DFT results

1. ScTiNi2H6 (Amm2): DFT-r2SCAN ρλ along the worst axis 22.5 ×10⁻¹⁶ Ω m²
2. monoclinic trirutile Ta₂CrO₆: r2SCAN+U Cr-site μ_spin magnitude (incl. SOC) 3.06 μ_B